Computed values

CrRhBr₆ (space group C2), at 300 K
functional: r²SCAN+U+rVV10
median group velocity of heat-carrying phonons along the direction of highest thermal conductivity: 1.5 km/s
median relaxation time τ of the heat carriers in the direction of maximum thermal conductivity: 16 ps

alpha-SnS, at 300 K
functional: r²SCAN+rVV10
median heat-carrier speed in the least thermally conductive direction: 1.1 km/s
median heat-carrier lifetime in the least thermally conductive direction: 8.9 ps

LaCrOS₂ (space group Pnma), at 300 K
functional: r²SCAN
median heat-carrier speed in the least thermally conductive direction: 2.3 km/s
median heat-carrier lifetime in the least thermally conductive direction: 23 ps

AuPO₄ (space group C2/c), at 300 K
functional: r²SCAN
median heat-carrier speed in the least thermally conductive direction: 1.5 km/s
median heat-carrier lifetime in the least thermally conductive direction: 24 ps

AlPSe (space group C2/m), at 300 K
functional: r²SCAN+rVV10
median heat-carrier speed in the least thermally conductive direction: 1.2 km/s
median heat-carrier lifetime in the least thermally conductive direction: 30 ps

K₂EuF₆ (space group Immm), at 300 K
functional: r²SCAN
median group velocity of heat-carrying phonons along the direction of highest thermal conductivity: 2.1 km/s
median relaxation time τ of the heat carriers in the direction of maximum thermal conductivity: 3.9 ps

Mo₉Se₁₁ (space group P6₃/m), at 300 K
functional: r²SCAN
median group velocity of heat-carrying phonons along the direction of highest thermal conductivity: 1.8 km/s
median relaxation time τ of the heat carriers in the direction of maximum thermal conductivity: 26 ps

ThNI (space group P4/nmm), at 600 K
functional: r²SCAN+rVV10
median heat-carrier speed in the least thermally conductive direction: 0.80 km/s
median heat-carrier lifetime in the least thermally conductive direction: 8.5 ps

AgIn₅S₈ (space group P4̄2m), at 300 K
functional: r²SCAN+rVV10
median group velocity of heat-carrying phonons along the direction of highest thermal conductivity: 1.3 km/s
median relaxation time τ of the heat carriers in the direction of maximum thermal conductivity: 9.5 ps

AgPd₂(PO₄)₂ (space group Fddd), at 300 K
functional: r²SCAN
median group velocity of heat-carrying phonons along the direction of highest thermal conductivity: 2.2 km/s
median relaxation time τ of the heat carriers in the direction of maximum thermal conductivity: 15 ps

PtGeO₄ (space group C2/m), at 300 K
functional: r²SCAN+rVV10
median group velocity of heat-carrying phonons along the direction of highest thermal conductivity: 3.4 km/s
median relaxation time τ of the heat carriers in the direction of maximum thermal conductivity: 27 ps

BaNb₂O₆ (space group C2/m), at 300 K
functional: r²SCAN
median group velocity of heat-carrying phonons along the direction of highest thermal conductivity: 2.3 km/s
median relaxation time τ of the heat carriers in the direction of maximum thermal conductivity: 2.2 ps

BaTeO₄ (space group P2₁/c), at 300 K
functional: r²SCAN
median group velocity of heat-carrying phonons along the direction of highest thermal conductivity: 1.5 km/s
median relaxation time τ of the heat carriers in the direction of maximum thermal conductivity: 6.2 ps

TlPt₂Se₃ (space group P3̄m1), at 600 K
functional: r²SCAN
median heat-carrier speed in the least thermally conductive direction: 0.68 km/s
median heat-carrier lifetime in the least thermally conductive direction: 16 ps

HgAs₂O₆ (space group P3̄1m), at 300 K
functional: r²SCAN
median heat-carrier speed in the least thermally conductive direction: 1.9 km/s
median heat-carrier lifetime in the least thermally conductive direction: 11 ps

Mg2TaN3 (space group C2/c), at 300 K
functional: r²SCAN
median group velocity of heat-carrying phonons along the direction of highest thermal conductivity: 3.2 km/s
median relaxation time τ of the heat carriers in the direction of maximum thermal conductivity: 44 ps

K₂MgH₄ (space group I4/mmm), at 300 K
functional: r²SCAN
median group velocity of heat-carrying phonons along the direction of highest thermal conductivity: 2.8 km/s
median relaxation time τ of the heat carriers in the direction of maximum thermal conductivity: 23 ps

BaSnTeO6 (space group P312), at 300 K
functional: r²SCAN
median heat-carrier speed in the least thermally conductive direction: 1.6 km/s
median heat-carrier lifetime in the least thermally conductive direction: 15 ps

NdBi₂O₄Br (space group P4/mmm), at 300 K
functional: r²SCAN
median group velocity of heat-carrying phonons along the direction of highest thermal conductivity: 1.8 km/s
median relaxation time τ of the heat carriers in the direction of maximum thermal conductivity: 15 ps

ZrP2Se6 (space group R3), at 600 K
functional: r²SCAN+rVV10
median heat-carrier speed in the least thermally conductive direction: 1.3 km/s
median heat-carrier lifetime in the least thermally conductive direction: 15 ps

InGeSe (space group R-3m), at 300 K
functional: r²SCAN+rVV10
median group velocity of heat-carrying phonons along the direction of highest thermal conductivity: 1.5 km/s
median relaxation time τ of the heat carriers in the direction of maximum thermal conductivity: 54 ps

Mg2Ga2Te2S3 (space group P-3m1), at 300 K
functional: r²SCAN+rVV10
median group velocity of heat-carrying phonons along the direction of highest thermal conductivity: 1.9 km/s
median relaxation time τ of the heat carriers in the direction of maximum thermal conductivity: 15 ps

LaCuZnP₂ (space group P3m1), at 300 K
functional: r²SCAN
median group velocity of heat-carrying phonons along the direction of highest thermal conductivity: 1.9 km/s
median relaxation time τ of the heat carriers in the direction of maximum thermal conductivity: 13 ps

MgAl₂Se₄ (space group R3̄m), at 300 K
functional: r²SCAN+rVV10
median group velocity of heat-carrying phonons along the direction of highest thermal conductivity: 1.9 km/s
median relaxation time τ of the heat carriers in the direction of maximum thermal conductivity: 16 ps

CrNbS₅ (space group P2₁/m), at 300 K
functional: r²SCAN+rVV10
median heat-carrier speed in the least thermally conductive direction: 1.5 km/s
median heat-carrier lifetime in the least thermally conductive direction: 36 ps

ErSeI (space group Pmmn), at 300 K
functional: r²SCAN+rVV10
median heat-carrier speed in the least thermally conductive direction: 0.75 km/s
median heat-carrier lifetime in the least thermally conductive direction: 19 ps

CaB₂C₆ (space group Fmm2), at 300 K
functional: r²SCAN
median heat-carrier speed in the least thermally conductive direction: 4.4 km/s
median heat-carrier lifetime in the least thermally conductive direction: 11 ps

Na₂GeTeO₆ (space group P3̄1c), at 600 K
functional: r²SCAN
median group velocity of heat-carrying phonons along the direction of highest thermal conductivity: 2.7 km/s
median relaxation time τ of the heat carriers in the direction of maximum thermal conductivity: 3.5 ps

alpha-SnO, at 300 K
functional: r²SCAN+rVV10
remark: Its ground state's k-mesh showed a gap that its calculated bands lack, so these runs had an insulator's smearing and k-points, and their numbers may be far off
median group velocity of heat-carrying phonons along the direction of highest thermal conductivity: 2.1 km/s
median relaxation time τ of the heat carriers in the direction of maximum thermal conductivity: 11 ps

ZnB₂O₄ (space group C2/c), at 600 K
functional: r²SCAN
median group velocity of heat-carrying phonons along the direction of highest thermal conductivity: 3.5 km/s
median relaxation time τ of the heat carriers in the direction of maximum thermal conductivity: 0.75 ps

Mo₂SeS₃ (space group P6̄m2), at 300 K
functional: r²SCAN+rVV10
median heat-carrier speed in the least thermally conductive direction: 1.6 km/s
median heat-carrier lifetime in the least thermally conductive direction: 130 ps

YbI2 (space group P-3m1), at 300 K
functional: r²SCAN+rVV10
median heat-carrier speed in the least thermally conductive direction: 0.71 km/s
median heat-carrier lifetime in the least thermally conductive direction: 34 ps